Simulation summary

DFT (r2SCAN) gives a Ga atom (bonded to 5 O; 3.27 Å from the defect) at an O vacancy holding one H (charge -1; as H on metal; the missing O was bonded to 3 Ga; nearest metals Ga at 1.6 Å, Ga at 1.8 Å, Ga at 2.1 Å, Ga at 3.4 Å and Ga at 3.4 Å) in amorphous gallium-zinc oxide (5:1 Ga:Zn) (remark: not checked against measurements; a learned potential made the glass; metals trap two of the electrons, and in HSE06 such forms are almost never as stable as charge +1; without the cell's charged background, about 0.2 eV higher per unit of positive charge; with the core hole its sign may differ) an initial-state chemical shift of the Ga 1s binding energy from its mean in the defect-free film of 0.13 eV and an initial-state chemical shift of the Ga 1s XPS binding energy from the same atom's defect-free value of 0.02 eV.

transition-state theory on ωB97M(2)//PBE0-D3(BJ) predicts that the gas-phase reaction V(NtBu)(OtBu)3 → V(NtBu)(OH)(OtBu)2 + Me2C=CH2 (remark: not checked against measurements) has a common logarithm of the unimolecular rate coefficient in the high-pressure limit (s⁻¹), 200 °C of -10.4, a common logarithm of the unimolecular rate coefficient in the high-pressure limit (s⁻¹), 300 °C of -6.1 and a common logarithm of the unimolecular rate coefficient in the high-pressure limit (s⁻¹), 400 °C of -3.0.